{"formula": "α-cristobalite SiO2(101) with 4.9 single silanols per nm²", "case": "gain peak (mostly the Si-O stretch of O bonded to Hf and Si) in the infrared difference spectrum (after less before, reacting groups only, field normal to the surface, 20 cm-1 line width) of the step O-Hf(C5H5)(NMe2)(OH)* + H2O → O-Hf(C5H5)(OH)2* + HNMe2 (earlier: HfCp(NMe2)3 binds at O-H and loses NMe2 as HNMe2, then H2O replaces the grafted group's NMe2 with OH, releasing HNMe2), 1.6 nm² cell", "xc": "r2SCAN+rVV10", "remark": "such values missed their lab check in r2SCAN+rVV10; the product may have lower forms", "harm. freq. [cm^-1]": 1058}